HISS run on V_O near the interfaces of a Hf0.5Zr0.5O2/SiO2 bilayer on Si(001), 1.8 Å into the amorphous Hf0.5Zr0.5O2 from interface 3, the second interface of SiO2 with Hf0.5Zr0.5O2, at a site bonded to 1 Hf + 1 Si, Fermi level at the VBM of Si, against O2 molecules (remark: one site in one model; not converged with the cell's size; not checked against measurements) finished: formation energy of the +1 charge state = 7.29 eV
r²SCAN+rVV10//rev-vdW-DF2 run on SiH3SiH adsorbed on Si-terminated hexagonal MoSi2(10-11) (remark: the same calculation in rev-vdW-DF2 missed its lab check; the surface itself rearranges; some starts fell apart, so it may be short-lived) finished: ΔE_form (ref. SiH4(g) and H2(g)) = -1.49 eV
HSE06 (relaxed in HSE06) run on nitrogen substituting for oxygen in amorphous InGaZnO4 with a low density of 5.24 g/cm³, O site with bond lengths of 1.99, 2.00 Å (O–Zn) and 2.05, 2.16 Å (O–In) before defect formation, ε_F at the CBM, μ = ½E(N2) and ½E(O2) (remark: a learned potential made the glass; not checked against measurements, and a related check on crystals missed; one site in one model) finished: energy required to form the defect in charge state +1 = 5.68 eV, energy required to form the defect in charge state 0 = 4.81 eV, energy required to form the defect in charge state -1 = 3.74 eV
RPBE//rev-vdW-DF2 run on surface-bound SiCl3 on silicon-terminated C54-TiSi2(111) (remark: the same calculation in rev-vdW-DF2 missed its lab check) finished: formation energy relative to HCl(g), SiH4(g) and H2(g) = -2.09 eV
optB88-vdW//rev-vdW-DF2 run on CH3CH2CH2CH2 adsorbate on Rh(111) (remark: the same calculation in rev-vdW-DF2 missed its lab check) finished: ΔE_form (ref. CH4(g) and H2(g)) = 1.91 eV
HISS run on extra H atom at an interstitial site near the amorphous HfO2/amorphous InGaZn4O7 interface, 1.1 Å into a-HfO2 from interface 1, q = +1: 1 O neighbors, q = -1: 1 Hf + 1 Zn neighbors, E_F = E_VBM(a-InGaZn4O7), H2 molecule reference (remark: one site in one model; not checked against measurements) finished: formation energy of the +1 charge state = -3.53 eV
optB88-vdW//rev-vdW-DF2 run on RuH(PF3)4 adsorbed on Al-terminated RuAl(100) (remark: the same calculation in rev-vdW-DF2 missed its lab check; some starts fell apart, so it may be short-lived) finished: ΔE_form (ref. Ru(s), HF(g), PH3(g), H2(g)) = -10.04 eV
optB88-vdW//rev-vdW-DF2 run on CH3C(O)O adsorbed on Mo(111) (remark: the same calculation in rev-vdW-DF2 missed its lab check) finished: formation energy relative to CH4(g), H2O(g) and H2(g) = -0.19 eV
optB88-vdW//rev-vdW-DF2 run on CH3CCH2N(CH3)CH3 adsorbed on Al/Ni-terminated NiAl(110) (remark: the same calculation in rev-vdW-DF2 missed its lab check) finished: formation energy relative to CH4(g), NH3(g) and H2(g) = 4.35 eV
HISS run on vacant O site near the interface of SiO2 on the (001) surface of Si0.5Ge0.5 strained to Si, depth 2.7 Å in a-SiO2 from interface 1, 2-fold Si-coordinated site, E_F = E_V(Si0.5Ge0.5), O2 molecule as reference (remark: one site in one model; not converged with the cell's size; not checked against measurements) finished: formation energy of the +2 charge state = 9.85 eV
r²SCAN run on F_i defect in amorphous In-Ga-Zn oxide, cation ratio In:Ga:Zn = 5:1:3, fluoride site at q = -1, bond lengths F–In 2.23 and 2.23 Å, F–Zn 2.38 Å, E_F at the CBM, relative to ½F2 (remark: a learned potential made the glass; not checked against measurements; one site in one model) finished: energy required to form the defect in charge state -1 = -2.86 eV
rev-vdW-DF2 run on cyclo[C(CH2CH3)CH2CH2CHCH] adsorbed on Co/Si-terminated CoSi2(110) (remark: this method missed its lab check) finished: ΔE_form (ref. CH4(g) and H2(g)) = 5.30 eV
rev-vdW-DF2 run on MoNCl2 adsorbed on Mo/N-terminated β-Mo2N(001) (remark: this method missed its lab check) finished: ΔE_form (ref. Mo(s), HCl(g), NH3(g), H2(g)) = -2.98 eV
HISS run on an interstitial O2 molecule in amorphous In-Zn oxide (In:Zn = 1:2), at a site beside a void where it rests at charge 0 as a triplet O2 molecule, with O bonded to In at 2.52 Å, In at 2.55 Å, and O bonded to Zn at 2.49 Å, Fermi level at the conduction band minimum, against O2 gas (remark: a learned potential made the glass; not checked against measurements, and a related check on crystals missed; without dispersion; one site in one model; includes a lasting rearrangement of the glass) finished: energy required to form the defect in charge state -2 = -0.96 eV
r²SCAN run on an O vacancy near the interface of SiO2 on Si0.75Ge0.25(001) strained to Si, 2.7 Å into the amorphous SiO2 from interface 1, at a site bonded to 2 Si, Fermi level at the VBM of Si0.75Ge0.25, against O2 molecules (remark: one site in one model; not checked against measurements) finished: formation energy of the +1 charge state = 8.62 eV, formation energy of the 0 charge state = 5.61 eV
RPBE//rev-vdW-DF2 run on CCHCHC adsorbate on Ru(0001) (remark: the same calculation in rev-vdW-DF2 missed its lab check) finished: ΔE_form (ref. CH4(g) and H2(g)) = 4.80 eV
r²SCAN run on a Si vacancy near the interface of Si4O5N2 on Si(001), 0.6 Å into the Si from interface 2, at a site bonded to 2 O + 2 Si, Fermi level at the VBM of Si, against Si (remark: one site in one model; the defect moves or rebonds away from this site; includes a wider rearrangement of the stack; probably a metastable form; not checked against measurements) finished: formation energy of the -1 charge state = 4.24 eV
HSE run on Si vacancy close to the interface of a Si0.75Ge0.25 epilayer pseudomorphically strained to Si(001), 0.7 Å into the Si0.75Ge0.25 from interface 1, at a site bonded to 1 Ge + 3 Si, Fermi level at the VBM of Si0.75Ge0.25, against Si (remark: one site in one model; not checked against measurements) finished: formation energy of the +2 charge state = 4.16 eV, formation energy of the +1 charge state = 3.95 eV, formation energy of the 0 charge state = 3.81 eV, formation energy of the -1 charge state = 4.29 eV, formation energy of the -2 charge state = 4.98 eV
optB88-vdW//rev-vdW-DF2 run on SiHN(C(CH3)(NCH(CH3)2))(CH(CH3)2) adsorbed on Ni-terminated δ-Ni2Si(100) (axes b < a < c) (remark: the same calculation in rev-vdW-DF2 missed its lab check) finished: formation energy referenced to gas-phase CH4, NH3, SiH4 and H2 = 4.01 eV
optB88-vdW//rev-vdW-DF2 run on CCO adsorbate on Cu(111) (remark: the same calculation in rev-vdW-DF2 missed its lab check) finished: formation energy relative to CH4(g), H2O(g) and H2(g) = 3.68 eV
RPBE//rev-vdW-DF2 run on C2 surface species on ScSi(010) with Sc and Si in the topmost layer (axis lengths c < a < b) (remark: the same calculation in rev-vdW-DF2 missed its lab check) finished: ΔE_form (ref. CH4(g) and H2(g)) = 3.73 eV
r²SCAN+rVV10//rev-vdW-DF2 run on CH3C(C)CH adsorbed on Al3Sc(111) exposing both Al and Sc atoms (remark: the same calculation in rev-vdW-DF2 missed its lab check) finished: ΔE_form (ref. CH4(g) and H2(g)) = 4.48 eV
DD-PBE0 run on O_i defect in amorphous In-Ga-Zn oxide, cation ratio In:Ga:Zn = 1:4:1, at a site where it rests at charge 0 as a peroxide ion, with O bonded to Ga at 2.06 Å, In at 2.26 Å, Zn at 2.29 Å, and O bonded to Ga at 1.97 Å, In at 2.17 Å, Fermi level at the conduction band minimum, against ½O2 (remark: a learned potential made the glass; not checked against measurements, and a related check on crystals missed; a single hole may be bound too weakly; one site in one model) finished: energy required to form the defect in charge state -1 = 0.26 eV
DD-PBE0 run on O_i defect in amorphous In-Ga-Zn oxide, cation ratio In:Ga:Zn = 5:1:6, at a site where it rests at charge 0 as a peroxide ion, with O bonded to In at 2.20 Å, In at 2.28 Å, In at 2.55 Å, and O bonded to In at 2.23 Å, In at 2.28 Å, Zn at 2.40 Å, Fermi level at the conduction band minimum, against ½O2 (remark: a learned potential made the glass; not checked against measurements, and a related check on crystals missed; one site in one model) finished: energy required to form the defect in charge state 0 = 0.77 eV